Computed values

At the r2SCAN+rVV10 level, MnCo5Ga4 [#123] (remark: doubtful: it includes the strain energy of another functional's geometry) shows a formation energy per atom of -0.23 eV per atom.

According to PET-OMat-S (machine-learned potential), Fe4CoPd2Ni [#99] has a formation energy per atom of -0.03 eV per atom.

According to r²SCAN, an As-on-P substitution (AsP) in La8SbP3Te4 [#166] (1 in 6) has a substitution energy of -0.01 eV.

According to GGA-PBEsol, a N-on-O substitution (NO) in Sc3ZnO [#176] (1 in 6) has a substitution energy of 2.17 eV.

At the r²SCAN level, a neutral O interstitial defect (O_i) in RuRh7 [#225] (32-atom cell) shows an average DOS within approximately ±0.4 eV of the Fermi level of 1.221 states/eV per atom.

According to GAM, a neutral Cs vacancy (4-fold site) in Cs4NiAs2 [R-3m] (28-atom cell, from the pure elements) (remark: doubtful: it includes the strain energy of another functional's geometry) has a formation energy of 0.79 eV.

At the HSE level, a Cl-on-S substitution (ClS) (site 3 of 5) in a sheet of Hf3Ti2S10 (1 in 20) (remark: doubtful) shows a net spin magnetic moment per cell of 1 Bohr magnetons.

According to HSE, the (100) surface plane of Ti3MoC4 [#139] (8.6 Å film) (remark: doubtful: it includes the strain energy of another functional's geometry) has a specific surface energy of 1.56 J/m^2.

At the SCAN+rVV10 level, Pd2Bi [#36] (remark: doubtful: it includes the strain energy of another functional's geometry) shows a formation energy per atom of -0.18 eV per atom.

According to r²SCAN, a neutral Ga vacancy (site 1 of 3) in ZrCu6Ga6 [C2/m] (26-atom cell) has an average DOS within approximately ±0.4 eV of the Fermi level of 0.335 states/eV per atom.

According to PET-MAD-S 1.6 (machine-learned potential), SrTaIr [#129] has an elastic tensor component C44 of 27.90 GPa, a Poisson's ratio (Voigt–Reuss–Hill average) of 0.264, an aggregate compressional wave velocity V_P of 3.142 km/s, a polycrystalline transverse sound velocity of 1.778 km/s and a θ_D^el of 199.6 K.

At the SOGGA level, the (001) surface plane of NaMoF6 [#225] (4.2 Å film) shows a net magnetic moment μ of 0.12 μB per atom.

According to Hartree-Fock, an Al-on-Si substitution (AlSi) in CaMoSiO5 [#15] (1 in 4) has a net spin magnetic moment per cell of 7 Bohr magnetons and a maximum local spin moment of 1.343 Bohr magnetons.

At the r²SCAN level, neutral Ca on the Ir site (CaIr) in CaNb2Ir2 [#139] (25-atom cell, from the pure elements) shows a formation energy of 5.74 eV.

According to r²SCAN, the (11-20) surface plane of Ta2V2CN3 [#156] (7.8 Å film) has an average DOS within approximately ±0.2 eV of the Fermi level of 0.539 states/eV per atom.

At the LDA level, a neutral Si-site vacancy (VSi) (site 2 of 5) in GeSi2 [#115] (48-atom cell, Si-rich) (remark: doubtful: it includes the strain energy of another functional's geometry) shows a formation energy of 3.17 eV.

At the r²SCAN level, Zn substituting for Ga (next to 1 Fe and 10 Ga) in MnFeGa12 [Amm2] (1 in 24) (remark: doubtful: the cells may differ in a second way, such as a distortion that only some of them made, so their differences needn't come from the stated change) shows an average DOS within approximately ±0.4 eV of the Fermi level of 0.298 states/eV per atom.

At the optB88-vdW level, a Si-on-Al substitution (SiAl) in D0c Pt3Al (1 in 8) shows an average DOS within approximately ±0.4 eV of the Fermi level of 0.489 states/eV per atom.

According to HISS, the (001) surface plane of Ir2Rh [#71] (12.1 Å film) has an E_vac − E_F of 4.65 eV.

According to LDA, a nanosheet of CrGaSe3 [#36] (2 layers) has a net magnetic moment μ of 0.60 μB per atom.

At the HISS level, Zr4CuAs [P4/mcc] shows an average DOS within approximately ±0.4 eV of the Fermi level of 0.651 states/eV per atom.

According to LDA, a neutral C interstitial defect (C_i) in Ti3Mo3Al2 [#155] (32-atom cell, from the pure elements) (remark: doubtful: it includes the strain energy of another functional's geometry) has a formation energy of 0.53 eV.

According to LDA, the (100) surface plane of TlHfS2F [#11] (15.0 Å film) has an ionization potential (IP) of 6.14 eV.

At the r²SCAN level, a Li-on-Cu substitution (LiCu) in chalcopyrite copper gallium telluride (1 in 8) shows a substitution energy of -1.50 eV.